DFT results

1. trigonal Ga$_3$AlAsSb$_3$ in P3m1: DFT-r2SCAN calculated bandgap 0.00 eV